compound  symmetry  case  functional  result
cubic Br2 H12 K8 Ni3  Pm-3m  temperature: 300  r²SCAN  phonon thermal conductivity κph in the direction where it is highest, from the Boltzmann equation with r2SCAN at room temperature 1.23 W/mK; isotopically pure average lattice thermal conductivity at room temperature (r2SCAN, BTE) 1.24 W/mK; relative weight of four-phonon processes in the scattering of heat-conducting phonons at room temperature (r2SCAN Boltzmann transport) 17.0 %; MFP below which phonons contribute 50% of κ_lat at room temperature (r²SCAN, BTE) 9.0 nm; lattice contribution to the thermal conductivity along a at room temperature (Boltzmann transport, r2SCAN functional) 1.23 W/mK; b-axis lattice thermal conductivity at room temperature from the Boltzmann transport equation with r2SCAN 1.23 W/mK
monoclinic Al1 As4 Cu1 Si2  Pc  -  r²SCAN  phonon thermal conductivity κph in the direction where it is highest, from the Boltzmann equation with r2SCAN at room temperature 26.43 W/mK
tetragonal Ag2 Be1 Ge1 Te4  I-4  temperature: 300  r²SCAN+rVV10  phonon thermal conductivity κph in the direction where it is highest, from the Boltzmann equation with r2SCAN at room temperature 1.72 W/mK; isotopically pure average lattice thermal conductivity at room temperature (r2SCAN, BTE) 1.62 W/mK; relative weight of four-phonon processes in the scattering of heat-conducting phonons at room temperature (r2SCAN Boltzmann transport) 22.8 %; MFP below which phonons contribute 50% of κ_lat at room temperature (r²SCAN, BTE) 40.2 nm; lattice contribution to the thermal conductivity along a at room temperature (Boltzmann transport, r2SCAN functional) 1.72 W/mK; b-axis lattice thermal conductivity at room temperature from the Boltzmann transport equation with r2SCAN 1.72 W/mK
orthorhombic Ca1 P2 Sr1 Zn1  Cmc2₁  -  r²SCAN  phonon thermal conductivity κph in the direction where it is highest, from the Boltzmann equation with r2SCAN at room temperature 4.16 W/mK; fraction of bulk lattice thermal conductivity retained at a grain size of 50 nm at room temperature (r2SCAN) 65 %